compound & symmetry & case & method & result \\
\hline
transition state of the gas-phase silylation Cu(hfac)(cod) + SiH4 → Cu(SiH3)(cod) + Hhfac & - & singlet path; Hhfac: hexafluoroacetylacetone (enol), cod: 1,5-cyclooctadiene, hfac: hexafluoroacetylacetonate & ωB97X-D3(BJ) & Cu-O distance (breaking bond) 2.09 Å; Mayer bond order of the breaking Cu–O bond 0.36; H-Si distance (breaking bond) 1.98 Å; Mayer bond order of the breaking H–Si bond 0.21; Cu···Si separation in the nascent bond 2.34 Å; Cu–Si Mayer bond order (forming bond) 0.81 \\
the gas-phase protolysis Cu(P(CH3)3)Cp + CH3OH → Cu(P(CH3)3)(CH3O) + CpH & - & - & ωB97X-D3(BJ) & r(Cu–O) for the bond formed in the first product 1.80 Å; MBO(Cu–O) for the new bond in the first product 0.87; first product's Hirshfeld charge on copper 0.25 e; interatomic distance R(H-C) of the newly created bond in the second product 1.11 Å; Mayer bond index for the H-C bond formed in the second product 0.92 \\
gas-phase protolysis Cu(hfac)(cod) + CH3OH → Cu(CH3O)(cod) + Hhfac & - & Hhfac: hexafluoroacetylacetone (enol), cod: 1,5-cyclooctadiene, hfac: hexafluoroacetylacetonate & ωB97X-D3(BJ) & r(Cu–O) for the bond formed in the first product 1.81 Å; MBO(Cu–O) for the new bond in the first product 0.86; first product's Hirshfeld charge on copper 0.38 e; interatomic distance R(H-O) of the newly created bond in the second product 0.99 Å; Mayer bond index for the H-O bond formed in the second product 0.88 \\
the gas-phase ligand exchange Cu(dmap)2 + SiH3N(CH3)2 → Cu(N(CH3)2)(dmap) + SiH3OCH(CH2N(CH3)2)(CH3) & - & dmap: 1-dimethylamino-2-propoxide & ωB97X-D3(BJ) & distance between the Cu and O atoms of the reacting bond in the first reactant 1.88 Å; Cu–O Mayer bond order in the first reactant (reacting bond) 1.17; Hirshfeld atomic charge on copper in reactant 1 0.57 e; second reactant's reacting Si–N bond length 1.72 Å; Mayer's bond order for the reacting silicon-nitrogen bond in the second-listed reactant 1.11; Hirshfeld charge on Si in the second reactant 0.34 e \\
nickel monoaluminide & Pm-3m & defect pair of copper and off-center oxygen, each replacing one nickel atom,, CsCl type structure, 108-site supercell & r²SCAN & Cu–O separation in the most stable configuration found 2.06 Å \\
gas-phase protolysis Cu(dmap)2 + HN(CH3)2 → Cu(N(CH3)2)(dmap) + Hdmap & - & Hdmap: 1-dimethylamino-2-propanol, dmap: 1-dimethylamino-2-propoxide & ωB97X-D3(BJ) & distance between the Cu and O atoms of the reacting bond in the first reactant 1.88 Å; Cu–O Mayer bond order in the first reactant (reacting bond) 1.17; Hirshfeld atomic charge on copper in reactant 1 0.57 e; second reactant's reacting H–N bond length 1.01 Å; Mayer's bond order for the reacting hydrogen-nitrogen bond in the second-listed reactant 0.98 \\